First-principles data

With r2SCAN+rVV10, we obtain for MoCl5 adsorbed on amorphous HfO2 with a surface F density of 6.7 nm⁻² (simulation cell cross-section 1.19 nm²) (remark: one patch of a glass that a learned potential made; the slab has a lower form) a difference in cell dipole moment, after minus before adsorption (positive if its positive end points outward) of 0.28 e Å, a zero-point correction to the adsorption energy, ΔE_ZPE of 0.03 eV and a harmonic adsorption entropy at 250 °C and 1 bar of -190 J/(mol K).